Compound & System & Theory & Isotropic ¹¹B hyperfine coupling a [MHz] & Axial ¹¹B hyperfine coupling b (A∥ = a + 2b) [MHz] & Quadrupole coupling eQVzz/h of ¹¹B [MHz] & Net spin on the atom (in its Voronoi cell) [electrons] \\
\hline
c-BN & Si_B–Va_B, charge 0, spin 1, about Cs symmetry, nucleus: B with 4 N at 1.50 to 1.58 Å, 3.09 Å from the atom with the most spin, mean of 2 alike & PBEsol on HSE06 geometries & -5.33 & 0.89 & -0.61 & -0.002 \\